Calculated properties

r2SCAN+rVV10 predicts that initially bare Cu(111), after adsorbing 1.5 Br per nm² (0.66 nm² cell) (remark: from a provisional projection) has an ICOHP averaged over the bonds from added Br in a face-centred cubic (fcc) hollow to its 3 Cu neighbours of -1.17 eV and a mean bromine–copper bond order from ICOBI for added bromine bound to 3 copper atoms in a face-centered cubic hollow site of 0.17.